- a-Ta2O5 (4.7 OH/nm²), reaction EtOH → OEt* + H* (by O-H scission; EtOH = ethanol), 1.27 nm² slab cell, gas phase at 10 Pa: transition-state theory on rev-vdW-DF2//r2SCAN+rVV10 (remark: this method missed its lab check on sticking probabilities; a lower path may exist; one patch of a glass that a learned potential made; the product can fall back, so it assumes a further step that takes 1 s; the slab has a lower form; with estimated vibrations) log10 of the site-normalised net rate (s⁻¹) at 150 °C, parallel reactions not considered -2.5, log10 of the site-normalised net rate (s⁻¹) at 250 °C, parallel reactions not considered -4.6, log10 of the site-normalised net rate (s⁻¹) at 350 °C, parallel reactions not considered -6.0, log10 of the site-normalised net rate (s⁻¹) at 450 °C, parallel reactions not considered -7.1
- NiPdSi [P-62m, #189], r2SCAN-relaxed structure: hybrid DFT (HSE06) product of bulk resistivity and electron mean free path for current along a, with constant mean free path 22.4 ×10⁻¹⁶ Ω m², (ρ₀λ)_c, constant mean free path 14.8 ×10⁻¹⁶ Ω m², ρλ (constant λ, from direction-averaged σ) 19.1 ×10⁻¹⁶ Ω m²
- reaction Ru(Cp)* + O* → Ru* + cyclo[CH(O)CHCHCHCH]* on Ru(10-11): optB88-vdW//rev-vdW-DF2 (remark: this method puts whole depositions too far uphill) surface reaction energy ΔE, each adsorbate in its own cell 1.12 eV
- wurtzite BeO [P63mc], In on Be's site, in the growth that favours it most, with chemical potentials relative to the elements of -0.02 eV for In and -2.88 eV for Be: r2SCAN with HSE06 band edges (remark: not converged with the cell's size; not checked against measurements) formation energy at the VBM for charge state +1 -0.46 eV, formation energy at the VBM for charge state 0 5.99 eV, formation energy at the VBM for charge state -1 12.79 eV, formation energy at the VBM for charge state -2 22.01 eV, formation energy (E_F = E_g/2) 4.32 eV
- O/TiN(111) (1 ML in bulk-continuation N sites, 1/3 of the O present as OH), O atom (bonded to Ru) of intact adsorbed RuO4, θ = 1.08 nm⁻²: r2SCAN on r2SCAN+rVV10 geometries (remark: an idealized termination; partly dissociated, with a bond stretched by over 18%; a bond of the surface opens) net Bader charge of the oxygen atom in the ground state -0.62 e
- 3-hexyne adsorbed on amorphous SiO2 with 4.1 F per nm², 0.69 intact molecules per nm²: ωB97M-V//r2SCAN+rVV10 (remark: not checked against measurements; one small patch, and a learned potential made the glass; the surface is metastable, as it has a lower form) adsorption energy E_ads (negative = exothermic) -0.64 eV
- amorphous oxide with a metal composition of In:Ga:Zn = 5:1:3, O atom (bonded to 3 In; 3.32 Å from the defect) at an O vacancy holding two H (charge 0; as two H on metals; the missing O was bonded to 3 In and 1 Zn; nearest metals In at 2.0 Å, In at 2.5 Å, Zn at 2.5 Å, In at 2.7 Å and In at 2.8 Å): DFT (r2SCAN) (remark: not checked against measurements; a learned potential made the glass; includes a lasting rearrangement of the glass; with the core hole its sign may differ) initial-state O 1s core-level shift (CLS) from the mean O binding energy in the defect-free film -0.22 eV, initial-state contribution to the O 1s binding energy shift, referenced to the same atom with no defect present 0.16 eV
- aluminum-doped HfO2 in the polar Pca2_1 phase, Al on 6.25% of cation sites with compensating V_O on 1.56% of O sites, (111) layer biaxially strained by +2%, one Hf30Al2O63 quasirandom cell, no configurational averaging: r2SCAN+rVV10 (remark: not checked against measurements) a-axis length 5.256 angstrom, unit-cell parameter b 5.051 angstrom, c-axis lattice parameter 5.043 angstrom
- pair of neutral Ar and Kr atoms in vacuum, interaction energy as a fraction of the bare internuclear repulsion, lowest state identified: scalar-relativistic r2SCAN (remark: this method missed its lab check on noble gases' repulsion below 80 eV) screening function at an interatomic distance of 0.5 Å 0.0668, screening function at an interatomic distance of 0.6 Å 0.0456, screening function at an interatomic distance of 0.7 Å 0.0333, screening function at an interatomic distance of 0.8 Å 0.0252, screening function at an interatomic distance of 0.9 Å 0.0193, screening function at an interatomic distance of 1 Å 0.0146
- amorphous oxide with a metal composition of In:Ga:Zn = 1:4:1, O atom (bonded to 3 Ga; 3.72 Å from the defect) at an O vacancy holding one H (charge -1; as H on metal; the missing O was bonded to 1 In and 2 Ga; nearest metals Ga at 1.7 Å, In at 1.8 Å, Ga at 2.3 Å, Ga at 3.2 Å and Ga at 3.3 Å): DFT (r2SCAN) (remark: not checked against measurements; a learned potential made the glass; metals trap two of the electrons, and in HSE06 such forms are almost never as stable as charge +1; without the cell's charged background, about 0.2 eV higher per unit of positive charge; with the core hole its sign may differ) initial-state O 1s core-level shift (CLS) from the mean O binding energy in the defect-free film 0.56 eV, initial-state contribution to the O 1s binding energy shift, referenced to the same atom with no defect present 0.01 eV
- hydroxylated m-HfO2(-111) with terminal and bridging OH coverages of 2.3 and 2.3 nm⁻², N atom (bonded to 2 C and Hf, and to Hf of the surface; one of 2 alike) of intact adsorbed Hf(NMe2)4, θ = 0.76 nm⁻²: PBEsol ΔSCF on r2SCAN+rVV10 geometries (remark: its lab check passed, but had no case like this; at best metastable, as a reacted form is lower) N 1s core-electron binding energy (CEBE) from the adsorbate-free substrate's vacuum level on a scale anchored to one measured line 402.93 eV
- the gas-phase dissociative ionization e⁻ + NbF → Nb⁺ + F + 2 e⁻: ωB97M-V//ωB97X-D3(BJ) (remark: not checked against measurements; an atom's spin-orbit lowering may be too small) thermochemical threshold E_th(0 K) 12.46 eV
- one NH3 molecule on free-standing monolayer h-BN with a six-atom hole (one ring) whose 6 rim atoms each carry one H: r2SCAN+rVV10 (remark: the gas bonds to the opening on its way, and may stay there; the molecule can also react with the sheet) ZPE correction to the energy of the transition state for passing through, relative to the free gas 0.097 eV
- amorphous InGaZnO4, In atom (bonded to 5 O; to 6 O without the defect; 3.44 Å from the defect) at interstitial H (charge -1; as H on metal; nearest metals In at 1.8 Å, In at 1.8 Å, Ga at 2.7 Å, Ga at 3.1 Å and In at 3.2 Å): DFT (r2SCAN) (remark: such values missed their lab check, which had only other elements; a learned potential made the glass; usually not the lowest form at this charge) ¹¹⁵In quadrupole coupling C_Q (eQV_zz/h) 142 MHz, η_Q 0.56
- clean C54 TiSi2(001) surface, surface Si atom (bonded to 4 Ti, and to 2 C and W of the adsorbate; 0.2 Å above the adsorbate-free surface's top heavy atom) beside intact adsorbed W(CO)6, θ = 0.64 nm⁻²: r2SCAN ΔSCF on r2SCAN+rVV10 geometries (remark: its lab check passed, but had no case like this; the thin slab distorts; the surface is metastable, as it has a lower form; at best metastable, as a reacted form is lower) BE(Si 2p3/2) relative to the Fermi edge with single-line experimental calibration 99.74 eV, Si 2p3/2 BE shift from the substrate signal 0.76 eV, Si 2p3/2 core-level shift excluding final-state screening, relative to the same line of the substrate 0.62 eV, Si 2p3/2 final-state shift vs. the substrate line 0.14 eV
- the gas-phase ion-pair formation e⁻ + Rh(EtCp)(cod) → Rh(cod)⁺ + EtCp⁻ + e⁻, cod: 1,5-cyclooctadiene: PBE0-D3(BJ)//ωB97X-D3(BJ) (remark: not checked against measurements) thermochemical threshold E_th(0 K) 8.17 eV
- NTa [P-62m, #189], interstitial O (O_i) diffusion, kick-out path with O replacing lattice N, slowest axis, lying in the (001) plane: PBEsol + harmonic transition-state theory on rescaled r2SCAN geometries and vibrations (remark: not checked against measurements; a lower path may have been missed) log10 of the diffusion coefficient in m²/s at 100 °C -69.9, log10 of the diffusion coefficient in m²/s at 400 °C -41.2, log10 of the diffusion coefficient in m²/s at 800 °C -28.0, activation energy for diffusion from the Arrhenius slope at 400 °C 4.77 eV, log₁₀ of the diffusivity prefactor in m²/s at 400 °C -5.6
- Hf(NMe2)4 adsorbed on bare In0.5Ga0.5As(110), 0.51 intact molecules per nm²: rev-vdW-DF2//r2SCAN+rVV10 (remark: the same calculation in r2SCAN+rVV10 missed its lab check; the alloy is an ordered stand-in) adsorption energy E_ads (negative = exothermic) -1.47 eV
- surface reaction CH3OH_ads → CH3O_ads + H_ads on Mo(110) with 6.2 × 10¹⁴ cm⁻² of preadsorbed Br, slab area 1.12 × 10⁻¹⁴ cm² per cell: RPBE//rev-vdW-DF2 transition-state energy relative to the adsorbed reactant 0.52 eV, reverse activation energy relative to the separately adsorbed products 1.63 eV, change in transition-state energy from the clean surface, with both energies relative to the gas 0.35 eV
- the aqueous cleavage of the Al-O bond of Al(OH)2(H2O)-OAl(OH)2(H2O) (a cluster model of Al2O3) by HCl, 3 further explicit waters, etchant at 1 mol/L, its parts already together, a path on which the metal first binds the new group: PBE0-D3(BJ)/SMD//B3LYP-D4 (remark: this method missed its lab check; the change with temperature is unreliable; the metal has fewer neighbors than in many solids, so may react far more easily than its film; the metal may hold too few waters; ωB97M-V's barriers on metals are below measured ones; forms with a further bridge, which can be much lower, were left out) common logarithm of the transition-state theory (TST) rate per bond per second with 1 molar pre-associated etchant at 80 °C 4.4
- Cl-terminated Si(110), reaction SiH3(g) + Cl* → SiH3Cl(g) (abstraction by a radical) at a surface Si atom, slab model with a 1.25 nm² lateral cell: RPBE//r2SCAN+rVV10 (remark: not checked against measurements; includes the strain of a crowded layer) pre-reaction adsorption energy, negative when bound 0.08 eV, overall reaction energy, from separated reactants to separated products -1.50 eV, reaction energy to the adsorbed product state, referenced to the separated reactants, before desorption -1.27 eV, product desorption energy -0.23 eV
- gas-phase dissociative ionization e⁻ + BCl2(NMe3) → BCl(NMe3)⁺ + Cl + 2 e⁻: CCSD(T)//ωB97X-D3(BJ) (remark: not checked against measurements) thermochemical threshold E_th(0 K) 10.37 eV
- amorphous SiO_x network with stoichiometry x = 1.5 (represented by Si44O66), reaction Si-O + HF → Si-F + H-O of one molecule with one Si-O bond, search over bonds of this kind, lowest result: r2SCAN on r2SCAN+rVV10 geometries (remark: the same calculation in r2SCAN+rVV10 missed its lab check on reaction energies; the glass is a bond-switching model) reaction energy ΔE referenced to the isolated molecule and the bare glass, negative if favorable -0.55 eV
- gas-phase reaction Ti(NHtBu)(NMe2)3 → Ti(NMe2)3 + NHtBu: r2SCAN-D4//PBE0-D3(BJ) (remark: not checked against measurements) bond-breaking enthalpy at 298 K 352.3 kJ/mol